Computed values

Within harmonic transition-state theory on r²SCAN+rVV10//rev-vdW-DF2, the reaction CH3CH2I* → CH2CH2I* + H* on Rh(111) precovered with 3.0 PF3 per nm² (1.01 nm² cell) (remark: the same calculation in rev-vdW-DF2 missed its lab check on clean surfaces' barriers; any barrier to entering the layer is left out; the slab's lower magnetic state isn't used; further bonds break past the saddle) is found to have a log₁₀ of the reaction probability per gas-surface collision at 300 °C, without blocking by the layer of 0.0.

Within harmonic transition-state theory on rev-vdW-DF2, the reaction CH3CH2I* → C2H5* + I* on Ir(111) precovered with 2.9 PF3 per nm² (1.03 nm² cell) (remark: this method missed its lab check on clean surfaces' barriers; any barrier to entering the layer is left out) is found to have a log₁₀ of the reaction probability per gas-surface collision at 300 °C, without blocking by the layer of 0.0.

the elementary step SiH3CH3* → CH3* + SiH3* on the Si-terminated tetragonal MoSi2(112) slab bearing 12.1 O per nm² (1.24 nm² cell) was studied in harmonic transition-state theory on r²SCAN+rVV10//rev-vdW-DF2 (remark: the same calculation in rev-vdW-DF2 missed its lab check on clean surfaces' barriers; the layer has a lower arrangement that the search missed; the surface itself rearranges; may include a further rebuilding of the surface; only an estimate, as no saddle converged), where its log₁₀ of the reaction probability per gas-surface collision at 300 °C, without blocking by the layer equals -9.3.

Within harmonic transition-state theory on RPBE//rev-vdW-DF2, the reaction Ru(C6H6)(chd)* → Ru(cyclo[CCHCHCHCHCH])(chd)* + H* on Ru(10-15) precovered with 5.9 O per nm² (1.69 nm² cell, chd: 1,3-cyclohexadiene) (remark: the layer rearranges into a higher form than its reference, and a lower one may exist; the search may have missed a lower arrangement of the layer; may be too fast, as any rise to the separated fragments isn't counted) is found to have a log₁₀ of the reaction probability per gas-surface collision at 300 °C, without blocking by the layer of -9.5.

SiH3N(CH3)2(ads) → N(CH3)2(ads) + SiH3(ads) on TaSi2(10-12) (Si termination, Ta precoverage 17.7 nm⁻²) (1.53 nm² cell) was studied in harmonic transition-state theory on rev-vdW-DF2 (remark: this method missed its lab check on clean surfaces' barriers; the layer has a lower arrangement that the search missed; may be too fast, as any rise to the separated fragments isn't counted; further bonds break past the saddle), where its log₁₀ of the surface reaction probability per collision from the gas phase at 300 °C equals 0.0.

Within harmonic transition-state theory on rev-vdW-DF2, the reaction (CH3)3CNH2* → CH3C(CH2)(CH3)NH2* + H* on Mo(110) precovered with 10.7 F per nm² (1.12 nm² cell) (remark: this method missed its lab check on clean surfaces' barriers; the layer has a lower arrangement that the search missed; the layer rearranges into a higher form than its reference, and a lower one may exist; any barrier to entering the layer is left out; may be too fast, as any rise to the separated fragments isn't counted) is found to have a log₁₀ of the reaction probability per gas-surface collision at 300 °C, without blocking by the layer of 0.0.

Within harmonic transition-state theory on optB88-vdW//rev-vdW-DF2, the reaction SiHCl3* → SiHCl2* + Cl* on Ni/Si-terminated NiSi(111) with 1.9 dmap (1-dimethylamino-2-propoxide) per nm² preadsorbed (1.54 nm² cell, dmap: 1-dimethylamino-2-propoxide) (remark: the same calculation in rev-vdW-DF2 missed its lab check on clean surfaces' barriers; the layer has a lower arrangement that the search missed; any barrier to entering the layer is left out; the saddle is mainly another motion than the bond's breaking) is found to have a log₁₀ of the reaction probability per gas-surface collision at 300 °C, without blocking by the layer of -3.3.

SiH4* → SiH3* + H* on NiSi2(111), Si-terminated, 5.2 CH2CHCH2 nm⁻² precoverage (1.15 nm² cell) was studied in harmonic transition-state theory on RPBE//rev-vdW-DF2 (remark: the layer has a lower arrangement that the search missed; the surface itself rearranges; the search may have missed a lower arrangement of the layer), where its log₁₀ of the reaction probability per gas-surface collision at 300 °C, without blocking by the layer equals -20.8.